| crystal | symmetry | system | functional | remark | result |
|---|---|---|---|---|---|
| ordered ZnS0.5Se0.5 | P-4m2 | - | PET-MAD-S 1.6 (machine-learned potential) | without LO-TO splitting | top optical phonon 283 cm-1 |
| PdPt2Fe9 | P4/mmm | - | DFT (PBE) | - | density of states within about 0.4 eV of the Fermi level 1.091 states/eV per atom; spin polarisation near the Fermi level -57.50 %; largest spin moment on one atom 2.762 μB |
| ordered Hg0.25Zn0.75S | P3m1 | (0001) biaxial strain, ε = -1.5% | PW91 | - | mean electron mass 0.12 m_e |
| TiSnS4 | Pc | -1.2% biaxial strain in the (001) plane | PET-OMat-S (machine-learned potential) | doubtful: it relaxed to a cell whose proportions differ from the given one's by over 8% | energy relative to the unstrained cell 1.126 meV/atom; mean in-plane stress, positive in tension -0.703 GPa |
| ordered Hf0.25Zr0.75O2 | I-42m | - | r2SCAN meta-GGA | - | lowest optical phonon at the zone centre (negative if imaginary) 72.90 cm⁻¹ |
| epsilon-CoSi | - | - | DFT (PBEsol) | - | volume 10.6 Å³/atom |
| Zr3CN2 | C2/m | - | vdW-DF-cx | - | volume 12.3 Å³/atom |
| Ta2HfC3 | P-3m1 | - | DFT (PBEsol) | - | energy of formation -0.82 eV/atom |